With harmonic transition-state theory on optB88-vdW//rev-vdW-DF2, we obtain for *NH$_3$ → *NH$_2$ + *H on Mo(110) predosed with oxygen to 8.0 atoms nm⁻² (lateral cell area: 1.12 nm²) (remark: the same calculation in rev-vdW-DF2 missed its lab check on clean surfaces' barriers) a base-10 logarithm of the forward reaction rate constant in s⁻¹ at 200 °C of 2.9, a base-10 logarithm of the forward reaction rate constant in s⁻¹ at 300 °C of 4.6, a base-10 logarithm of the forward reaction rate constant in s⁻¹ at 400 °C of 5.7 and a log10 of the reverse rate coefficient in s⁻¹ per surface site at 300 °C, for unit coverages of the reacting species of 1.9.